Computed values

We ran derived from DFT (r2SCAN) on hexagonal yttrium indate (P6$_3$cm) and found that its starting DFT (r2SCAN) gap for G0W0 is 2.64 eV.